Simulation summary

compound  system  functional  remark  Bader charge on Ge at the site of attack [e]  atoms-in-molecules (AIM) net charge of the leaving selenium [e]  Bader charge of the molecule-derived attacking H [e]  q$_{Bader}$(transferred H) [e]
GeSe$_2$ glass  reaction Ge-Se + H2 → Ge-H + H-Se of one molecule with one Ge-Se bond, at the saddle point for breaking a typical 2.38 Å bond between the Ge under attack (4 Se neighbors) and the leaving Se (2 Ge neighbors, bond angle 80°)  r2SCAN+rVV10  a learned potential made the glass; other bonds change too  0.98  -0.51  -0.19  0.13